compound	system	theory	remark	q(E<sub>F</sub> = E<sub>VBM</sub>), a-InGaZnO<sub>4</sub> [e]	stable charge state at the CBM of amorphous InGaZnO<sub>4</sub> [e]
interstitial Ga near the interface of amorphous SiO2 on amorphous InGaZnO4 (model 2)	0.9 Å into the amorphous InGaZnO4 from interface 2, bonded to 5 O at charge +3, bonded to 3 O + 1 Si at charge +1	TASK	one site in one model; shallow levels aren't counted; includes a wider rearrangement of the stack	3	1
C on O's site near the interface of amorphous Al2O3 on amorphous InGaZnO4	0.1 Å into the amorphous InGaZnO4 from interface 2	TASK	one site in one model; shallow levels aren't counted; includes a wider rearrangement of the stack; its depth differs with its charge	6	0.00